- second transition state of F⁻ attack on the Sc2O3 model cluster ScCl2(H2O)-OSc(OH)2(H2O) in aqueous solution (Sc–O cleavage pathway), 3 further explicit waters, etchant at 1 mol/L, a path on which the metal first binds the new group; at this point: Sc-O breaks and H transfer: ωB97M-V/SMD//B3LYP-D4 Sc-O Wiberg bond order (bond to the leaving group) 0.16, intrinsic atomic orbital charge on the central Sc 1.18 e, intrinsic atomic orbital charge on the leaving O -0.77 e